Calculated properties

Q: What does DFT-LDA give for CsAu2F7 (Cc)?
A: The formation energy is -1.6 eV per atom.

Q: What does r2SCAN meta-GGA give for orthorhombic PbO?
A: The electronic permittivity by r2SCAN is 5.73.

Task: estimate the HSE06 hybrid DFT result for AuSbSe (Pca21).
Answer: computed band gap 0.6 eV

Task: estimate the r²SCAN+rVV10 result for RbInSi2S6 (P32).
Answer: formation energy -1.0 eV per atom

Task: estimate the optB86b-vdW result for Y2ZrO2I4 (P3m1).
Answer: density 5.77 g/cm³, energy above competing phases 58 meV/atom and states at Fermi level 0.05 per eV per atom

Task: estimate the r2SCAN meta-GGA result for NiAs-type VP.
Answer: mean absorption of a small sphere in water from 700 to 1350 nm 4.4 μm² per μm³ and mean absorption of a small sphere in water from 400 to 700 nm 14.2 μm² per μm³

Task: estimate the r²SCAN+rVV10 result for LiAu2I3 (Fmmm).
Answer: net magnetic moment 0.0 μB per atom

Task: estimate the r2SCAN meta-GGA result for NdCuOTe (P4/nmm) (temperature: 600, doping: 20).
Answer: conductivity mass with 10²⁰ electrons per cm³ at 600 K 1.02 mₑ, complexity factor with 10²⁰ electrons per cm³ at 600 K 4.1, peak power factor with electrons at 600 K for 10 fs along the best axis 69.4 μW/(cm K²), conductivity mass with 10²⁰ holes per cm³ at 600 K 0.81 mₑ, complexity factor with 10²⁰ holes per cm³ at 600 K 1.4 and peak power factor with holes at 600 K for 10 fs along the best axis 25.5 μW/(cm K²)